Calculated properties

r2SCAN+rVV10 predicts that the bismuth gold indium oxide BiAu$_2$InO$_4$ in C2/c has a ρ$_{calc}$ of 10.00 g/cm^3 and a cohesive energy E$_c$ of 4.00 eV atom⁻¹.
DFT (r2SCAN) predicts that the molybdenum arsenide Mo$_2$As$_3$ in C2/m has a ρ$_{calc}$ of 7.93 g/cm^3, an energy relative to competing phases of -18 meV per atom, a cohesive energy E$_c$ of 4.27 eV atom⁻¹ and a DOS(E$_F$) of 0.36 per eV per atom.
r2SCAN+rVV10 predicts that SrPbBr4 in P21 has a ρ$_{calc}$ of 5.16 g/cm^3 and a cohesive energy E$_c$ of 3.56 eV atom⁻¹.
Experiment gives LuVO4 (zircon type, I41/amd) a density of 6.23 g/cm³. DFT (r2SCAN) predicts that the lutetium vanadium oxide LuVO$_4$ in P4/nbm has a ρ$_{calc}$ of 7.17 g/cm^3, an energy relative to competing phases of 75 meV per atom and a cohesive energy E$_c$ of 6.57 eV atom⁻¹.
r2SCAN+rVV10 gives Fe(O2)F6 in P-1 a ρ$_{calc}$ of 3.15 g/cm^3, an energy relative to competing phases of -127 meV per atom and a cohesive energy E$_c$ of 3.19 eV atom⁻¹.
DFT (r2SCAN) predicts that AgAsSe$_2$ in P2/c has a ρ$_{calc}$ of 4.89 g/cm^3 and a cohesive energy E$_c$ of 2.78 eV atom⁻¹.
DFT (r2SCAN) predicts that the iron nickel nitride Fe$_7$NiN$_2$ in P4mm has a ρ$_{calc}$ of 7.44 g/cm^3, an energy relative to competing phases of 28 meV per atom, a cohesive energy E$_c$ of 4.75 eV atom⁻¹ and a DOS(E$_F$) of 0.50 per eV per atom.
DFT (r2SCAN) gives the niobium technetium nitride NbTcN in P4/nmm (spin polarisation off) a ρ$_{calc}$ of 9.44 g/cm^3, a cohesive energy E$_c$ of 6.70 eV atom⁻¹ and a DOS(E$_F$) of 0.467 per eV per atom.
DFT (r2SCAN) gives FeOCl-type TiNBr a ρ$_{calc}$ of 4.12 g/cm^3.
r2SCAN+U gives CrThI$_4$Br$_2$ in Immm a ρ$_{calc}$ of 3.67 g/cm^3 and an energy relative to competing phases of 104 meV per atom.
r2SCAN+U gives NeCoF$_3$ in I4/mcm a ρ$_{calc}$ of 3.99 g/cm^3 and an energy relative to competing phases of 34 meV per atom.
DFT-PBE predicts that the cesium platinum arsenide Cs$_2$PtAs$_2$ in Cmcm has a ρ$_{calc}$ of 5.92 g/cm^3, an energy relative to competing phases of 193 meV per atom, a cohesive energy E$_c$ of 2.91 eV atom⁻¹ and a DOS(E$_F$) of 0.93 per eV per atom.
DFT (r2SCAN) predicts that Ba2RuO3(BO3) in P63mc has a ρ$_{calc}$ of 5.86 g/cm^3, an energy relative to competing phases of 56 meV per atom and a cohesive energy E$_c$ of 5.72 eV atom⁻¹.
DFT-PBE gives the Pu-Sc compound PuSc$_4$ in Amm2 a ρ$_{calc}$ of 5.66 g/cm^3, an energy relative to competing phases of 14 meV per atom, a cohesive energy E$_c$ of 3.95 eV atom⁻¹ and a DOS(E$_F$) of 1.59 per eV per atom.
HSE06+D3 predicts that InSbO$_2$ in Imma has a ρ$_{calc}$ of 6.50 g/cm^3 and an energy relative to competing phases of 277 meV per atom.
DFT (r2SCAN) predicts that the calcium yttrium zirconium oxide CaY$_2$ZrO$_6$ in Ibca has a ρ$_{calc}$ of 4.69 g/cm^3, an energy relative to competing phases of 27 meV per atom and a cohesive energy E$_c$ of 7.01 eV atom⁻¹.